ωB97M-V//r2SCAN+rVV10 gives the reaction O-H* + Hf(NMe2)4 → O-Hf(NMe2)3* + HNMe2 (Hf(NMe2)4 = tetrakis(dimethylamido)hafnium) at a full inhibitor layer of butanoic acid (bound by nPrCOOH + OH* → C4H7O2* + H2O; 3.4 per nm²) on amorphous SiO2 with 4.1 OH per nm² (1.45 nm² cell) (remark: not checked against measurements; an unconfirmed saddle; one patch of a glass that a learned potential made; the slab has a lower form) a transition-state energy (relative to the separated reactants) of 0.14 eV and an activation barrier (from the adsorbed state) of 1.11 eV.